First-principles data

Q: What does LAK on r²SCAN geometries give for an In atom (neighbours O at 2.09, 2.14 and 2.31 Å; nearest metal Ga at 3.15 Å; 3.17 Å from the defect) with the most spin in its sphere at an O vacancy holding one H (charge 0; as H on metal; the missing O was bonded to 2 In and 1 Ga; nearest metals Ga at 1.6 Å, In at 2.3 Å, In at 3.2 Å, Ga at 3.3 Å and In at 3.6 Å) in low-density a-InGaZnO4 (ρ = 4.75 g/cm³) (remark: a learned potential made the glass; this form is never the stable one in HSE06)?
A: The net s spin on the atom (in its PAW sphere) is 0.248 electrons, the net p spin on the atom (in its PAW sphere) is 0.063 electrons and the net d spin on the atom (in its PAW sphere) is -0.002 electrons.